Calculations on an O atom (bonded to 3 In and 1 Zn at 2.06 to 2.27 Å) in low-density amorphous structure of InGaZnO4 at 5.24 grams per cubic centimetre (defect-free, melt-quenched sample 5) with HSE06 on r2SCAN geometries (remark: such values missed their lab check; a learned potential made the glass) yield a ¹⁷O quadrupole coupling constant (C_Q) of 3.89 MHz.